First-principles data

C5H4N2O3Se2 [No. 2], pressure: 2 GPa by HSE06+D3 -> electron effective mass 1.84 m_e
Pb2BeSTe2 [I4/mmm] by r²SCAN -> electron effective mass 0.30 m_e
LiHS [No. 26] by GGA-PBEsol -> electron effective mass 0.47 m_e
LiScRhSb [No. 216] by GGA-PBEsol -> electron effective mass 0.51 m_e
Ba2YAgO4 [No. 123] by LMBJ -> electron effective mass 1.29 m_e
AgAuAl2O4 [No. 5] by r²SCAN+D3(BJ) -> electron effective mass 0.68 m_e
Pb2MoO5 [No. 107] by GGA-PBEsol (remark: doubtful) -> electron effective mass 8.71 m_e
C4H20Cl6Ir2O6 [No. 2] by r²SCAN+D3(BJ) (remark: doubtful) -> electron effective mass 3.98 m_e